DFT results

| crystal | symmetry | case | functional | remark | result |
|---|---|---|---|---|---|
| Ag2CdZn3Ga2S8 | P1 | (010) surface | DFT (r2SCAN) | - | specific surface energy 0.43 J m⁻² |
| inverse spinel zinc orthostannate | Imma, No. 74 | Zn_{i} center | DFT (r2SCAN) | - | volume occupied by a single inserted Zn atom 24.5 Å³; net spin moment change of the simulation cell after inserting one zinc atom 0.00 Bohr magnetons |
| orthorhombic lithium arsenate | Pmn21, No. 31 | - | hybrid DFT (HSE06) | - | calculated band gap 6.55 eV |
| hexagonal CaIn2P2 | P63/mmc, No. 194 | - | a fit to the RPA's screening (on r2SCAN's bands) | - | range-separation parameter of the model dielectric function 1.20 Å⁻¹ |
| orthorhombic CaAl4S7(201) surface | Pmn21, No. 31 | - | DFT (r2SCAN) | perhaps lowered by a distortion | specific surface energy 0.54 J m⁻² |
| Li2HfI6 | R-3 | (0001) surface | r2SCAN+D4 | - | ionization energy 6.58 eV |
| LiPt2Sn4 | R-3m | no spin | r2SCAN+rVV10 | - | ρ 10.21 g/cm3; cohesive energy 4.36 eV/atom; DOS(E_F) 0.358 per eV per atom |
| Ba3Ag2S4 | C2/c | - | DFT (r2SCAN) | - | shear modulus 21 GPa; E 54 GPa |
| monoclinic Bi7ScSb8O32 | C2, No. 5 | - | G0W0 with spin-orbit coupling | - | calculated band gap 4.53 eV |
| monoclinic Sr2ScTaO6 | P21/c, No. 14 | - | DFT (r2SCAN) | - | total magnetic moment per atom 0.00 μ_B/atom |
| orthorhombic K2SiAs2 | Ibam, No. 72 | - | r2SCAN+rVV10 | - | mean atomic volume 28.9 Å3/atom |
| cubic TiNb3N4 | Pm-3m, No. 221 | - | DFT (r2SCAN) | - | shear modulus 155 GPa; E 400 GPa |